Computed values

Compound & System & Method & Remark & Result \\
\hline
gas-phase reaction MoCl5(SMe) → MoCl5 + SMe & - & r2SCAN-D4//PBE0-D3(BJ) & not checked against measurements; the program warned about an electronic state & BDE_298 103.1 kJ/mol \\
a-InGaZnO4 cooled at a rate of 3 × 10¹² K/s & O atom (neighbours Ga at 1.81 Å (which has 4 O), Zn at 1.89 Å (3 O), Zn at 1.97 Å (4 O); 2.97 Å from the defect) at an O vacancy holding one H (charge +1; as H on metal; the missing O was bonded to 2 Ga and 2 Zn; nearest metals Zn at 1.6 Å, Zn at 2.2 Å, Ga at 2.3 Å, Ga at 2.6 Å and Ga at 3.5 Å) & HSE06 ΔSCF on r2SCAN geometries & not checked against measurements; a learned potential made the glass; without the cell's charged background, about 0.2 eV higher per unit of positive charge & O 1s BE shift vs. mean O BE of the defect-free film -0.59 eV \\
gaseous AlMeBr2 & name: dibromo(methyl)aluminium & ωB97X-D3(BJ) & - & zero-point energy correction 1.044 eV; lowest harmonic vibrational wavenumber 34 cm^-1; highest harmonic vibrational frequency 3156 cm^-1 \\
amorphous In-Ga oxide (In:Ga = 3:1) & Ga atom (bonded to 5 O; 3.24 Å from the defect) at interstitial H (charge -1; as H on metal; nearest metals In at 1.7 Å, Ga at 2.3 Å, In at 3.0 Å, Ga at 3.2 Å and Ga at 3.2 Å) & HSE06 on r2SCAN geometries & such values missed their lab check; a learned potential made the glass; the structure isn't a minimum in HSE06; usually not the lowest form at this charge; includes a lasting rearrangement of the glass; the sign means little, as η is near 1 & ⁷¹Ga C_Q 14.9 MHz \\